compound & symmetry & theory & volume per atom [Å3/atom] \\
\hline
Ta$_3$Nb$_2$Pt & Cmmm & r2SCAN & 17.4 \\